{"compound": "(111)-oriented aluminum with 4.8 × 10¹⁴ fluorine atoms/cm² added to its bare surface", "system": "recoil ejection of F from the surface, kick along the outward normal to the F atom, which has 1 F-Al bond to the surface and is outermost, 0.83 nm² cell at 0 K, one trajectory after a recoil of 8.143 eV", "method": "r2SCAN molecular dynamics", "kinetic energy of the F along the normal (at 6.19 fs) [eV]": 6.21, "kinetic energy of the F along the normal (at 13.65 fs) [eV]": 3.98, "kinetic energy of the F along the normal (at 21.34 fs) [eV]": 2.62, "kinetic energy of the F along the normal (at 32.72 fs) [eV]": 1.80, "kinetic energy of the F along the normal (at 46.11 fs) [eV]": 1.41, "kinetic energy of the F along the normal (at 58.33 fs) [eV]": 1.24}
{"compound": "aminated monoclinic HfO2(001), with 3.8 bridging NH2 and 3.8 bridging OH per nm², then modified (added HF: 0.9 per nm²)", "system": "recoil ejection of F from the surface, kick along the outward normal to the F atom, which has 2 F-Hf bonds to the surface and lies 1.60 Å below the highest atom, 1.06 nm² cell at 0 K, one trajectory after a recoil of 10.18 eV", "method": "r2SCAN molecular dynamics", "remark": "the fragment may still share charge with the slab where its flight was stopped", "kinetic energy of the F along the normal (at 5.38 fs) [eV]": 9.31, "kinetic energy of the F along the normal (at 11.12 fs) [eV]": 7.96, "kinetic energy of the F along the normal (at 16.24 fs) [eV]": 7.11, "kinetic energy of the F along the normal (at 22.74 fs) [eV]": 6.37, "kinetic energy of the F along the normal (at 28.41 fs) [eV]": 5.85, "kinetic energy of the F along the normal (at 35.51 fs) [eV]": 5.31}